Simulation summary

Formula  Theory  Remark  ε_∞  Static dielectric constant ε_0
Ba₀.₂Ti₀.₂O₀.₆ glass  r2SCAN+rVV10  a learned potential made the glass  3.68  15.7
Hf₀.₅₉Zr₀.₄₁O₂ glass  r2SCAN+rVV10  a learned potential made the glass  4.54  21.2
Al₂O₃-ZrO₂-Lu₂O₃ glass (45 mol% ZrO₂ and 8.5 mol% Lu₂O₃, balance Al₂O₃)  r2SCAN+rVV10  a learned potential made the glass  3.51  12.9
amorphous Al45Y24Si19Hf12 oxynitride with 19% N  r2SCAN+rVV10  a learned potential made the glass  3.53  12.5
amorphous Ge8In5Se87  r2SCAN+rVV10  a learned potential made the glass  7.84  11.5
Hf₀.₅La₀.₃₉Si₀.₁₁O₀.₇₇N₀.₆₉ glass  r2SCAN+rVV10  a learned potential made the glass  5.31  24.3
ZnO-Ga₂O₃-SnO₂ glass (26.2 mol% SnO₂ and 19 mol% Ga₂O₃, balance ZnO)  r2SCAN+rVV10  a learned potential made the glass  4.00  13.3
(In₂O₃)₀.₇₁(ZnO)₀.₂₉ glass  r2SCAN+rVV10  a learned potential made the glass  4.60  16.3
amorphous In84Zn16 oxide  r2SCAN+rVV10  a learned potential made the glass  4.54  16.7
Se₄₃Ge₃₇In₂₀ glass  r2SCAN+rVV10  a learned potential made the glass  16.4  29.7
amorphous Si55Li33Y12 oxide  r2SCAN+rVV10  a learned potential made the glass  2.54  7.34
Nb₂O₅-doped Al₂O₃ glass (21 mol% Nb₂O₅)  r2SCAN+rVV10  a learned potential made the glass  3.43  11.8
Ta₂O₅-ZrO₂-Y₂O₃-Sc₂O₃ glass (26.2 mol% Ta₂O₅, 15.4 mol% Y₂O₃ and 12.3 mol% Sc₂O₃, balance ZrO₂)  r2SCAN+rVV10  a learned potential made the glass  4.39  19.6
amorphous Si69Zn31 oxide  r2SCAN+rVV10  a learned potential made the glass  2.46  5.73
SiO₂-Al₂O₃-CaO glass (30.7 mol% CaO and 22.7 mol% Al₂O₃, balance SiO₂)  r2SCAN+rVV10  a learned potential made the glass  2.57  7.53
SiO₂-BaO-PbO-TeO₂ glass (28 mol% BaO, 22 mol% PbO and 12 mol% TeO₂, balance SiO₂)  r2SCAN+rVV10  a learned potential made the glass  3.33  13.0
Ge₂₈As₂₇Te₂₆S₁₉ glass  r2SCAN+rVV10  a learned potential made the glass  12.1  17.6
As₄₄Se₃₆Ge₂₀ glass  r2SCAN+rVV10  a learned potential made the glass  10.4  15.8
SiO₂-K₂O-Na₂O glass (20 mol% K₂O and 13.3 mol% Na₂O, balance SiO₂)  r2SCAN+rVV10  a learned potential made the glass  2.25  6.13
Hf₀.₇₂Si₀.₁₉Zr₀.₀₉O₀.₈N₀.₈ glass  r2SCAN+rVV10  a learned potential made the glass  5.55  22.3
Hf₀.₄Y₀.₂₃Al₀.₂₁Zr₀.₁₆O₁.₆N₀.₁₂ glass  r2SCAN+rVV10  a learned potential made the glass  4.27  19.6
Ga₂O₃-ZnO-In₂O₃-SnO₂ glass (28.6 mol% ZnO, 12.7 mol% SnO₂ and 6.3 mol% In₂O₃, balance Ga₂O₃)  r2SCAN+rVV10  a learned potential made the glass  3.82  12.8
TiO₂-BaO-Nb₂O₅ glass (36.7 mol% BaO and 18.3 mol% Nb₂O₅, balance TiO₂)  r2SCAN+rVV10  a learned potential made the glass  4.03  18.9
B₂O₃-doped SiO₂ glass (9.9 mol% B₂O₃)  r2SCAN+rVV10  a learned potential made the glass; the cells have voids  2.15  3.75
Zn₀.₄₆In₀.₃₅Ga₀.₁₉O₁.₂₇ glass  r2SCAN+rVV10  a learned potential made the glass  4.27  15.0
In₀.₈W₀.₂O₁.₈ glass  r2SCAN+rVV10  a learned potential made the glass  4.28  16.3
Ta₂O₅-MgO glass (43.9 mol% Ta₂O₅, balance MgO)  r2SCAN+rVV10  a learned potential made the glass  3.95  17.2
SiO₂-SrO-K₂O glass (22.8 mol% SrO and 8.7 mol% K₂O, balance SiO₂)  r2SCAN+rVV10  a learned potential made the glass  2.40  7.19
In₂O₃-SiO₂ glass (26.1 mol% SiO₂, balance In₂O₃)  r2SCAN+rVV10  a learned potential made the glass  4.04  14.2
HfO₂-Al₂O₃-SiO₂ glass (28.2 mol% SiO₂ and 17.6 mol% Al₂O₃, balance HfO₂)  r2SCAN+rVV10  a learned potential made the glass  3.37  11.4
SiO₂-B₂O₃-P₂O₅ glass (29.3 mol% B₂O₃ and 4 mol% P₂O₅, balance SiO₂)  r2SCAN+rVV10  a learned potential made the glass  2.14  3.69
amorphous Ge40Se60  r2SCAN+rVV10  a learned potential made the glass  8.01  15.7